When FeCo$_{4}$Ni$_{8}$ (C2/m) is calculated with BEEF-vdW (remark: doubtful: it includes the strain energy of another functional's geometry), the energy of formation is 0.00 eV/atom.

When In3Al2P3Sb2 (Cm) is calculated with PET-MAD-S 1.6 (machine-learned potential), the energy of formation is -0.36 eV/atom.